Calculations on a Bi-for-Sn substitution (Bi_Sn) in SnHfO4 (Cmmm) (1-in-8 replacement) with DD-RSH-CAM yield a calculated electronic gap between occupied and empty levels of 1.862 eV, a M_tot per cell of 1 μB and a largest on-site spin moment of 0.185 μB.
Calculations on the (001) face of AlNi8 (I4/mmm) (t_film = 3.5 Å) with optPBE-vdW yield a mean density of states in a window of roughly ±0.2 eV centred on EF of 1.628 states/eV per atom, a spin polarisation of the electronic states near the Fermi level of -68.78 % and a largest on-site spin moment of 0.533 μB.
With MACE-MPA-0 (machine-learned potential), we obtain for Al3PtNb2 (R-3m) a C44 of 84.28 GPa, a νH of 0.263, a longitudinal wave velocity of the polycrystalline aggregate of 5.734 km s⁻¹, a shear sound speed (polycrystalline) of 3.253 km s⁻¹ and an elastic Debye temperature θD of 429.9 K.
With PBEsol+D3(BJ), we obtain for the (100) face of InCuMg2S4 (I-42m) (t_film = 14.0 Å) (remark: doubtful: it includes the strain energy of another functional's geometry) a surface energy of 1.45 J/m2.
Calculations on neutral H in an interstitial position (H_i) in Pd7Y (Fm-3m) (cell size N_atoms = 32) with r²SCAN yield a maximum change in position of a host atom of 0.019 angstrom.
Calculations on the (100) face of Au4Ti3 (I4/mmm) (t_film = 5.0 Å) with PBEsol (remark: doubtful: the cell isn't fully relaxed) yield a surface energy of 2.04 J/m2.
Calculations on the (100) face of Pt2FeV (Pmmn) (t_film = 4.3 Å) with MVS (remark: doubtful) yield a mean density of states in a window of roughly ±0.2 eV centred on EF of 0.846 states/eV per atom, a spin polarisation of the electronic states near the Fermi level of -48.51 % and a largest on-site spin moment of 3.201 μB.
Calculations on a 2D slab of NpOI (P4/nmm) (3-layer-thick film) with rVV10 (remark: doubtful) yield a workfunction of 3.96 eV.